Computed values

When Te on Ge's site in α-GeTe (R3m) (in the growth that favours it most) is calculated with r²SCAN+rVV10 with HSE06 band edges (remark: further charges may be stable), the formation energy with the Fermi level at midgap is 1.12 eV. When the barium–tantalum anti-site defect pair in BaTa₂O₆ (barium metatantalate) (P3̄1m) (charge: 0) is calculated with DFT-r2SCAN (remark: ends as another defect, in which an exchanged atom lies far from the site that it was given), the E_f (close antisite pair) is 5.97 eV. We ran r²SCAN+rVV10 on hole self-trapping in BaCaMgAsP (Cmc2₁) (remark: no self-trapped carrier was found) and found that its energy gain of the trapped state over the delocalized state is 0.00 eV. We ran DFT-r2SCAN on YbHgPb(101̄0) (P6₃/mmc) (top layer HgPb, then 2 Yb) and found that its directionally averaged tensile surface stress is 1.9 N/m. When the (001) surface of CrPS₄ (chromium phosphorus tetrasulfide) (C2/m) (top layer 2 S, then S, from the bulk band edges) is calculated with r²SCAN+rVV10, the IP is 6.17 eV. When the (110) surface of Al4CON2 (I-42m) (ending in Al2CO over Al2N2, from the bulk band edges) is calculated with DFT-HSE06, the IP is 6.36 eV. When the C_P defect in Sr₃P₁₄ (P2₁/c) (4e Wyckoff site, (x, y, z) = (0.25, 0.0, 0.68)) is calculated with r²SCAN with HSE06 band edges, the N_unpaired (q = +1) is 0.00, the N_unpaired (q = 0) is 1 and the N_unpaired (q = -1) is 0.00. When the (10-11) surface of Cu2MnTi3S8 (R-3m) (ending in half a plane of Ti over Cu) is calculated with DFT-r2SCAN, the outward relaxation of surface Ti atoms relative to the slab center is -0.43 Å.